the PtGa2/GaN(0001) metal-semiconductor junction was studied in r²SCAN, where its γ_int equals 1.48 J m-2.

the PdSi/Si(100) metal-semiconductor junction, with segregated Ir was studied in r²SCAN with HSE06 band edges (remark: this method failed its lab check), where its E_c − E_F at the interface equals 0.64 eV and its E_F − E_v at the interface equals 0.48 eV.

HgI2 on MoS2 was studied in r²SCAN+rVV10 with HSE06 band edges, where its barrier height for electrons going from MoS2 to HgI2 equals 0.270 eV.

cubic GaN(110) with an orthorhombic BaTiO3(010) overlayer was studied in r²SCAN+rVV10 with HSE06 band edges, where its barrier height for holes going from BaTiO3 to GaN equals -1.87 eV and its barrier height for electrons going from GaN to BaTiO3 equals -1.36 eV.